Computed values

hybrid DFT (HSE06) run on monoclinic HfO2 (P21/c), Ba(Hf)–Cu(i), charge 0, spin 1/2, about C1 symmetry, nucleus: Hf with 7 O at 2.05 to 2.30 Å, 3.8 Å from the atom with the most spin finished: net spin on the atom (in its Voronoi cell) = 0.004 electrons, net p spin on the atom (in its PAW sphere) = 0.001 electrons, net d spin on the atom (in its PAW sphere) = 0.003 electrons
r2SCAN+rVV10 run on α-cristobalite SiO2(101) with 4.9 single silanols per nm², band of the bend of OH bonded to Si (mixed with the Si-O stretch of OH bonded to Si; motion of the slab's own bonds; the higher in wavenumber of 2 such; 2 modes per cell) at the reacting site before the step O-SiMe3* + Sn(NMe2)4 → O-Sn(NMe2)3* + SiMe3(NMe2) (earlier: SiMe3(NMe2) binds at O-H and loses NMe2 as HNMe2), 1.6 nm² cell finished: share of the named motion in the band = 54 %
DD-PBE0 on HSE06 geometries run on rutile TiO2 (P42/mnm), F(O)–F(O), charge 0, spin 1, about C2 symmetry, nucleus: Ti with 6 O at 1.87 to 2.03 Å, 2.87 Å from the atom with the most spin, mean of 2 alike finished: net spin on the atom (in its Voronoi cell) = 0.103 electrons
LDA + Landauer transport run on Co-decorated Σ9 [1-10] (221) symmetrical tilt GB in CsCl-type RuAl (Co on Ru sites), 3.75 at/nm² of solute (remark: the same calculation in r2SCAN missed its lab check on pure metals' clean boundaries; the functionals differ widely on the added resistance; what a magnetic solute adds depends strongly on the functional; the functionals differ on the solute's moment; may not be converged) finished: specific resistance added to the clean boundary's = 0.13 fΩ m², specific resistance = 0.946 fΩ m², mean electron reflection probability = 56.6 %, Landauer conductance per area = 0.5986 ×10¹⁵ S/m²
G0W0@ωB97X-D3(BJ)//ωB97X-D3(BJ) run on gaseous Zn(NHtBu)2, name: bis(tert-butylamido)zinc (remark: not checked against measurements) finished: binding energy of occupied level 20 (counted from the highest, with levels of like energy grouped) = 18.1 eV, binding energy of occupied level 21 (counted from the highest, with levels of like energy grouped) = 18.2 eV, binding energy of occupied level 22 (counted from the highest, with levels of like energy grouped) = 22.2 eV, binding energy of occupied level 23 (counted from the highest, with levels of like energy grouped) = 23.6 eV, binding energy of occupied level 24 (counted from the highest, with levels of like energy grouped) = 26.8 eV
RPBE//rev-vdW-DF2 run on surface reaction N2H4(ads) → 2 NH2(ads) on Mo(321) with 1.8 preadsorbed acetylacetonate ligands per nm², 1.67 nm² cell, acac: acetylacetonate (remark: the layer has a lower arrangement that the search missed; the clean surface's cell may differ in width) finished: energy of the transition state less that on the clean surface, both relative to the gas = 0.29 eV
optB88-vdW on rev-vdW-DF2 geometries run on bare GaN(10-10), ordered monolayer of the phosphonic acid C10H6F17O3P (R-PO(OH)2 → RPO3H* + H*, R = 1H,1H,2H,2H-perfluorodecyl, H* on a surface anion), 3.04 molecules per nm², 1 per cell (remark: this kind of calculation missed its lab check; such changes were mostly too negative; protons moved, so the layer isn't quite the equation's product) finished: change in work function on coating (the step in the vacuum level, with no band bending) = 2.34 eV
DD-PBE0 run on interstitial O in amorphous In-Ga-Zn oxide (In:Ga:Zn = 1:2:1), at a site where it rests at charge 0 as a peroxide ion, with O bonded to Ga at 1.93 Å, Zn at 1.99 Å, and O bonded to Ga at 1.84 Å, Fermi level at the conduction band minimum, against ½O2 (remark: a learned potential made the glass; not checked against measurements, and a related check on crystals missed; a single hole may be bound too weakly; one site in one model) finished: formation energy (charge -1) = -0.45 eV
DFT (r2SCAN) run on SnS-type Pb2SSe monolayer, PbS side up and PbSe side down, polar shift rotated to zigzag, polar-phase lattice parameters (remark: not checked against measurements) finished: energy relative to the polar form = 4.04 meV per 4-atom cell
r2SCAN on HSE06 geometries run on HfZrO4 (Pc), La on Zr's site next to Ta on Hf's site, polar orthorhombic phase, Hf and Zr in alternate (001) planes, charge +1, spin 1/2, about C1 symmetry, nucleus: Hf with 7 O at 2.02 to 2.28 Å, 4.02 Å from the atom with the most spin (remark: a lower, rearranged state exists; the isotropic part lacks core polarization) finished: isotropic ¹⁷⁷Hf hyperfine coupling a = 11.9 MHz, axial ¹⁷⁷Hf hyperfine coupling b (A∥ = a + 2b) = 5.14 MHz
ωB97X-D3(BJ) run on gas-phase protonolysis TS for MoBr4 + (CH3)2NNH2 → Mo(CH3N(CH3)NH)Br3 + HBr, triplet pathway finished: magnitude of the imaginary frequency = 247 cm-1, total Hirshfeld charge on the first reactant's atoms = -0.22 e, net spin population on the first reactant's atoms = 1.95
r2SCAN+rVV10 run on zinc blende AlN with Ga on 12.5% of the cation sites and Y on 12.5% of the cation sites, stress-free, one quasi-random Al36Ga6Y6N48 cell (remark: not checked against measurements) finished: lattice constant a = 4.488 Å
PBEsol ΔSCF on r2SCAN+rVV10 geometries run on hydroxylated monoclinic ZrO2(-111), with 4.5 bridging OH per nm², N atom (in C16H41HfN4; bonded to 2 C and Hf; N-C 1.46 to 1.47 Å, N-Hf 2.03 Å) of reacted Hf(NEt2)4 (turned into C16H41HfN4 (with H from the slab, on O)), coverage 0.56 per nm² (remark: its lab check passed, but had no case like this; other products may be lower) finished: core-level N 1s binding energy (from the vacuum level of the adsorbate-free surface, calibrated to one measured line) = 402.44 eV
B3LYP-D4/C-PCM run on first intermediate in the aqueous cleavage of the Si-N bond of Si(CH3)(NH2)2-NHSiH3 (a cluster model of SiCN) by H3PO4 with H3O⁺, 3 further explicit waters, etchant at 1 mol/L, its parts already together, associative path; at this point: adduct finished: Si-N distance (bond to the leaving group) = 1.721 Å, Si-O distance (new bond) = 1.703 Å, angle between the new bond and the bond to the leaving group = 120 degrees
DFT-PBEsol run on wurtzite AlN with 16.7% Zn and 16.7% Hf on the cation sublattice, -3% biaxially strained (0001) film, disorder represented by a single Al32Zn8Hf8N48 SQS, concerted polarization flip through the flat-layered hexagonal structure (remark: the same calculation in r2SCAN+rVV10 missed its lab check; real films switch at far lower fields) finished: intrinsic coercive field from the path's steepest slope (forward) = 41.3 MV/cm, intrinsic coercive field from the path's steepest slope (backward) = 41.2 MV/cm
HSE06 + transition-state theory with a kT/h prefactor run on a Si dangling bond (backed by two C and one O) near the interface of SiO2 on 3C-SiC(001), 0.8 Å into the 3C-SiC from interface 1, total charge +1, reaction: Si-H + H in a bond of the channel → bare Si + H2 (remark: one path at one site in one model; the bonds that change differ from those named; an end point may not be fully relaxed; more than one step, with one saddle converged; this method missed its lab check) finished: log10 of the zero-point-corrected forward rate per second (at 125 °C) = -4.3, log10 of the zero-point-corrected forward rate per second (at 400 °C) = 2.9, log10 of the zero-point-corrected reverse rate per second (at 125 °C) = -4.2, log10 of the zero-point-corrected reverse rate per second (at 400 °C) = 3.0
rev-vdW-DF2 run on clean Ir(111), ordered monolayer of the phosphonic acid C8H19O3P (R-PO(OH)2 → RPO3* + H2, R = octyl), molecules packed at 4.49 per nm², 2 to a cell (remark: not checked against measurements; a thicker slab probably binds a little more strongly) finished: reaction energy per molecule (from the uncoated surface and the gas, negative if favourable) = -1.51 eV, reaction energy per area (from the uncoated surface and the gas, negative if favourable) = -6.8 eV/nm²
PBEsol on HSE06 geometries run on wurtzite AlN (P63mc), B on Al's site next to Sc on Al's site, charge -1, spin 1/2, about C1 symmetry, nucleus: N with 4 Al at 1.88 to 1.93 Å, 3.54 Å from the atom with the most spin finished: isotropic ¹⁴N hyperfine coupling a = 37.1 MHz, axial ¹⁴N hyperfine coupling b (A∥ = a + 2b) = 1.16 MHz, quadrupole coupling eQVzz/h of ¹⁴N = 0.31 MHz, net spin on the atom (in its Voronoi cell) = 0.052 electrons
HSE06-D3(BJ)//r2SCAN+rVV10 with a CCSD(T) cluster correction run on H-terminated diamond(100)-(2×1) with one H per dimer atom, etch step Cl2(g) → 2 Cl (near the surface, with no covalent bond to it), with none of the surface's bonds parted (the first reaction of Cl2 near the C-C dimer bond of (*C)2(*CH)CH), lateral cell area of 1.01 nm² (remark: not checked against measurements) finished: adsorption energy before reaction (negative if bound) = -0.21 eV
harmonic transition-state theory on rev-vdW-DF2 run on reaction Ru(dmbd)(CO)3* + O* → Ru(CH3C(CH2)C(CH2)CH2)(CO)3* + OH* on Ru(10-15), dmbd: 2,3-dimethylbutadiene (remark: this method missed its lab check on barriers) finished: log10 of the forward rate constant in s⁻¹ (200 °C, per site at unit coverages) = -2.9, log10 of the forward rate constant in s⁻¹ (300 °C, per site at unit coverages) = -0.1, log10 of the forward rate constant in s⁻¹ (400 °C, per site at unit coverages) = 1.8, log10 of the backward rate constant in s⁻¹ (300 °C, per site at unit coverages) = 0.8
DFT (r2SCAN) run on AlNb3 (Pm-3n), isolated [110] wire in vacuum, 0.58 nm in diameter,, Al3Nb8 per period, 11 atoms in total finished: share of the bulk's bonds lost in the ideal cut (bonds of up to 3.49 Å) = 50 %, share of undercoordinated atoms in the ideal cut = 100 %
rev-vdW-DF2 run on the reaction SiI2N(CH3)2* → N(CH3)2* + SiI2* on Si/Ti-terminated C54-TiSi2(131) (axes a < b < c) (remark: not checked against measurements; an adsorbate has partly split) finished: reaction energy (each species adsorbed separately) = 0.19 eV
DFT-PBEsol run on antipolar orthorhombic (Pbca) HfO2 with Sc on 12.5% of the cation sites and compensating vacancies on 3.12% of the O sites, clamped to the polar phase's (111) plane at +2% biaxial strain, in its own lowest orientation, one quasi-random Hf28Sc4O62 cell (remark: not checked against measurements) finished: shortest edge of the pseudocubic cell = 5.070 Å, middle edge of the pseudocubic cell = 5.080 Å, longest edge of the pseudocubic cell = 5.245 Å
DFT-PBEsol run on polar orthorhombic HfO2 (space group 29) with cation-site Ba at 6.25% and compensating O vacancies on 3.12% of the O sublattice, (111) thin film under 0% biaxial strain, one quasirandom Hf30Ba2O62 supercell (remark: not checked against measurements) finished: mean static permittivity (at fixed strain) = 23.0, static permittivity normal to the film (at fixed strain) = 23.8, mean optical permittivity = 5.09, static permittivity along the long axis a (at fixed strain) = 21.3, static permittivity along b (at fixed strain) = 23.4, static permittivity along the polar axis c (at fixed strain) = 24.2
HSE06 on r2SCAN geometries run on amorphous In-Ga-Zn oxide (In:Ga:Zn = 1:3:2), O atom (bonded to 2 Ga and 2 Zn; to 2 Ga and 1 Zn without the defect; 3.88 Å from the defect) at interstitial H (charge +1; as a hydroxyl; nearest metals Ga at 2.3 Å, Zn at 2.4 Å, Zn at 2.5 Å, Zn at 2.7 Å and Ga at 2.9 Å) (remark: such values missed their lab check; a learned potential made the glass; includes a lasting rearrangement of the glass) finished: quadrupole coupling C_Q of ¹⁷O = 2.21 MHz
HSE06-D3(BJ)//r2SCAN+rVV10 run on amorphous Ta2O5 with 4.7 OH per nm², reaction O-H* + O-Ti(NMe2)3* → (O)2Ti(NMe2)2* + HNMe2 (later ligand exchange; following O-H* + Ti(NMe2)4 → O-Ti(NMe2)3* + HNMe2; the grafted Ti is bonded to two O and one OH of the surface), 1.27 nm² cell (remark: not checked against measurements; one patch of a glass that a learned potential made) finished: reaction energy (to the separated products) = -0.40 eV, reaction energy (to the adsorbed products, before desorption) = -0.64 eV, desorption energy of the gaseous product = 0.24 eV
DFT (r2SCAN) run on In-Ga-O in the amorphous phase (In:Ga at. ratio 1:2), O atom (bonded to 2 In and 1 Ga; 2.89 Å from the defect) at an O vacancy holding one H (charge +1; as H on metal; the missing O was bonded to 1 In and 2 Ga; nearest metals Ga at 1.9 Å, In at 2.2 Å, Ga at 2.3 Å, Ga at 3.1 Å and Ga at 3.7 Å) (remark: such values missed their lab check; a learned potential made the glass) finished: quadrupole coupling C_Q of ¹⁷O = 6.29 MHz, field-gradient asymmetry η = 0.21
r2SCAN+rVV10//rev-vdW-DF2 run on CH3CH2CH2CH adsorbed on the Co/Si termination of CoSi2(110) (remark: the same calculation in rev-vdW-DF2 missed its lab check) finished: formation energy (against CH4(g) and H2(g)) = 2.27 eV
hybrid DFT (HSE06) run on rutile GeO2 (P42/mnm), Ga(Ge)–Ga(Ge), minimum-energy configuration at every charge state (remark: the supercell may bias an open shell's anisotropy; not checked against measurements) finished: transition level above the valence band top at a hydrostatic volume change of -1.5% (0/-1) = 0.268 eV, transition level above the valence band top at a hydrostatic volume change of +1.5% (0/-1) = 0.303 eV, transition level above the valence band top at -2% biaxial strain in the (001) plane (0/-1) = 0.273 eV, transition level above the valence band top at +2% biaxial strain in the (001) plane (0/-1) = 0.308 eV, transition level above the valence band top at -1% strain under uniaxial stress along [100] (0/-1) = 0.289 eV, transition level above the valence band top at +1% strain under uniaxial stress along [100] (0/-1) = 0.294 eV
r2SCAN with a full core hole run on In-Ga-O in the amorphous phase (In:Ga at. ratio 1:5), O atom (neighbours Ga at 1.86 Å (which has 4 O), Ga at 1.88 Å (4 O), Ga at 1.96 Å (3 O); 2.9 Å from the defect) at an O vacancy (charge 0; the missing O was bonded to 3 Ga; nearest metals Ga at 1.4 Å, Ga at 1.5 Å, Ga at 2.3 Å, Ga at 2.7 Å and Ga at 3.4 Å), broadening width 1 eV, energies corrected to reproduce the experimental peak in ZnO (remark: not checked against measurements; a learned potential made the glass; includes a lasting rearrangement of the glass) finished: peak cross-section of the O K-edge absorption (1st of 3 peaks) = 1.42 Mb, peak cross-section of the O K-edge absorption (2nd of 3 peaks) = 1.08 Mb, peak cross-section of the O K-edge absorption (3rd of 3 peaks) = 0.40 Mb
DFT (r2SCAN) run on a-InGaZnO (In:Ga:Zn = 2:1:1), O atom (bonded to 2 In, 1 Ga and 1 Zn; 2.38 Å from the defect) at an O vacancy holding one H (charge -1; as H on metal; the missing O was bonded to 1 In, 2 Ga and 1 Zn; nearest metals Ga at 1.6 Å, Ga at 1.6 Å, Zn at 2.1 Å, In at 2.1 Å and In at 3.7 Å) (remark: not checked against measurements; a learned potential made the glass; it may ionize in a larger cell; metals trap two of the electrons, and in HSE06 such forms are almost never as stable as charge +1; without the cell's charged background, about 0.2 eV higher per unit of positive charge; with the core hole its sign may differ) finished: initial-state O 1s binding-energy shift (relative to its element's mean in the defect-free film) = 0.38 eV, initial-state O 1s binding-energy shift (relative to the same atom without the defect) = -0.12 eV
DFT (r2SCAN) run on In-Ga-O in the amorphous phase (In:Ga at. ratio 2:1), In atom (bonded to 6 O; 3.67 Å from the defect) (the lower in shift of 2 such) at an O vacancy (charge 0; the missing O was bonded to 2 In and 1 Ga; nearest metals In at 1.6 Å, Ga at 1.7 Å, In at 2.6 Å, In at 3.3 Å and In at 3.6 Å) (remark: not checked against measurements; a learned potential made the glass; with the core hole its sign may differ) finished: initial-state In 1s binding-energy shift (relative to its element's mean in the defect-free film) = -0.21 eV, initial-state In 1s binding-energy shift (relative to the same atom without the defect) = 0.03 eV